compound  case  method  remark  result
NH2 adsorbate on a Sc/Si-terminated ScSi(010) slab (bulk axes c < a < b)  -  rev-vdW-DF2  this method missed its lab check  formation energy (reference species: NH3(g), H2(g)) -1.39 eV
amorphous Si30B8O72 (borosilicate glass, 4 B : 15 Si)  one HF molecule, energetically preferred site in one glass model, centered 2.53 Å from the nearest atom of the unperturbed network, closest approach H–O at 1.62 Å  r2SCAN on r2SCAN+rVV10 geometries  not checked against measurements; the glass is a bond-switching model  incorporation energy E_inc (free-gas reference, negative means bound) -0.49 eV
4H-SiC  Mg-C pair (Mg_Si–C_i), Si site with quasi-cubic stacking, spin magnetic moments of 0 μB in the +2 charge state and 1 μB in the +1 charge state, with the +1 state in a metastable atomic configuration  HISS + one-dimensional multiphonon theory with HSE06 coupling  the same atoms are lower as another defect; such values missed their lab check badly, and real capture can be far faster  direct multiphonon hole capture cross-section at 300 K, charge state +1 3.6e-19 cm²
gas-phase electron-impact dissociative ionization of Zr(iPr)Cl3 to ZrCl3⁺ + iPr + 2 e⁻  -  CCSD(T)//ωB97X-D3(BJ)  not checked against measurements  thermodynamic threshold energy at 0 K 10.63 eV
SiO2(101) (α-cristobalite, 4.9 single silanols/nm²)  band of the rock of CH2 bonded to two C (the lower in wavenumber of 2 such; one mode per cell) at the reacting site after the step O-H* + Ir(MeCp)(chd) → O-Ir(chd)* + MeCpH (chd = 1,3-cyclohexadiene), 1.6 nm² supercell  r2SCAN+rVV10  such values missed their lab check in r2SCAN+rVV10; the product may have lower forms  harmonic wavenumber 795 cm-1; harmonic wavenumber after deuteration (H → D) 617 cm-1
β-Ga2O3  Li-vacancy pair (Li_Ga–V_O), 4 O around the Ga site (mean 1.84 Å) and 3 Ga around the O site (mean 1.91 Å), M = 2 μ_B for charge +2, 1 μ_B for charge +1  DD-r2SCAN  the host also self-traps holes; from an extrapolated curve; such barriers missed their lab check, and real ones can be far lower  classical activation energy for hole capture at charge +1, from the CC diagram 0.00 eV
gas-phase formation of Mo(PH2)Cl3 and HCl from MoCl4 and PH3 by protonolysis  -  ωB97X-D3(BJ)  -  entropy change from separated reactants to the triplet-path TS at 298 K and 1 bar -137.3 J/(mol K); vibrational zero-point energy of the triplet transition state relative to that of the isolated reactants -3.3 kJ mol⁻¹
cubic Y2O3  Al-Al pair (Al_Y–Al_Y), charge 0, C1 symmetry, local vibrational mode: the 3rd highest of 3, mostly of atoms other than the defect's Al and Al  PBEsol at r2SCAN's lattice  its lab check passed, but had no case like this; the structure may be metastable in r2SCAN; may lie within the host's longitudinal optical band  harmonic wavenumber 608 cm-1